{"formula": "BeCu₂SiTe₄", "sg": "I-42m", "case": "temperature: 600, bands: hse06, doping: 19", "xc": "Boltzmann transport at a constant relaxation time (r2SCAN's bands fitted to HSE06's, with spin-orbit coupling)", "Seebeck coefficient with 10¹⁹ electrons per cm³ at 600 K from the bands alone [μV/K]": -295, "conductivity mass with 10¹⁹ electrons per cm³ at 600 K [mₑ]": 0.33, "complexity factor with 10¹⁹ electrons per cm³ at 600 K": 1.8, "peak power factor with electrons at 600 K for 10 fs [μW/(cm K²)]": 14.1, "peak power factor with electrons at 600 K for 10 fs along the best axis [μW/(cm K²)]": 23.0, "ratio of the best axis's peak power factor with electrons at 600 K to the worst axis's at that doping": 18.2}